Calculated properties

FeSbOF₅ (space group #74) by r2SCAN+U -> largest atomic moment 3.39 μB, magnetisation 0.00 T, lead of parallel spins over the best other order -21 meV per magnetic atom
Sr₃Ga₅ (space group #189) by r2SCAN -> formation energy -0.41 eV per atom
CsSeO₃ (space group #11) by HSE06 -> computed least direct gap 5.22 eV
FeVOF₆ (space group #46) by r2SCAN+U -> formation energy -2.56 eV per atom
MnFeMoO6 (space group I212121) by PBE -> volume 37.7 Å³ per atom
HfZr₃CN₃ (space group #221) by r2SCAN -> net magnetic moment 0.00 μB per atom
NiPt3 (space group C2/m) by PBEsol -> volume 14.0 Å³ per atom
CeThN₃ (space group #12) by HSE06 -> computed least direct gap 1.21 eV
NdMnNi₃B (space group #191) by r2SCAN -> volume 13.4 Å³ per atom
Cs₂RbAs₇ (space group #1), start: r²SCAN by GW (G0W0@r2SCAN) -> computed band gap 2.22 eV
LuZn₄ (space group #139) by r2SCAN -> bulk modulus 89 GPa
NaAcS2 (space group R-3m) by HSE06 -> net magnetic moment 0.00 μB per atom